compound; symmetry; case; theory; remark; result
ordered Ge0.625Si0.375; P3m1; uniaxially strained by -3.6% along [0001]; PBEsol; -; lowest optical-branch frequency at the BZ center (negative for an imaginary mode) 46.20 cm⁻¹
Al2InO6Y; P-3m1; in the unit cell of ScInAl2O6; r2SCAN; -; effective mass of electrons 0.46 mₑ
In6NP3Sb2; P3m1; -; MS2; -; electronic density of states near the Fermi level (within about 0.4 eV) 0.078 states/eV per atom
Ge2Te5V2; P3m1; -; PBEsol; doubtful; "electronic density of states near the Fermi level (within about 0.4 eV) 0.667 states/eV per atom; spin polarization around the Fermi energy 81.55 %"
α-quartz O2Si; -; +0.8% equibiaxial strain in (0001); non-SCC DFTB (tight binding); -; "E_strain 0.344 meV atom⁻¹; mean in-plane stress (negative in compression) 0.572 GPa"
Cu3Mn; Pmmm; in the unit cell of Cu3Zn; PBEsol; -; "avg. NN distance rNN 2.529 Å; average Mn-site bond length (12 nearest neighbors) 2.570 Å"
CsSe3Ta; P63mc; -; PBEsol; -; cell volume per atom 29 A^3/atom
WReSe4; Cm; -; PBE+D3(BJ); -; cell volume per atom 20 A^3/atom
Li3Fe4CoO8; P-1; -; PBE+U; -; "lattice constant a 5.955 Å; lattice parameter b 5.966 Å; c-axis lattice parameter 5.989 Å"
ordered Sn0.25Ge0.625Si0.125; P3m1; under +3.6% shear between [0001] and [11-20]; PBE+D3(BJ); -; electronic density of states near the Fermi level (within about 0.2 eV) 0.108 states/eV per atom
GeMg3N6Si2; P31m; -; MACE-MPA-0 (machine-learned potential); -; E_f -0.7 eV/atom
AlCu6Ge; Pmm2; -; SevenNet-l3i5 (machine-learned potential); -; "shear modulus (VRH average) 31.52 GPa; E_Hill 87.77 GPa"